[DFT (PBE)] Cs3Rb2Br2I3 (I4/mmm), +1.6% uniaxial strain along [001]: average volume per atom = 51 Å³/atom
[MACE-MPA-0+D3(BJ) (machine-learned potential)] AgLi3H8N4 (I-4), +3% biaxial strain in the (001) plane: strain energy = 2.670 meV/atom, direction-averaged in-plane stress σ_ip (positive for tension) = 1.548 GPa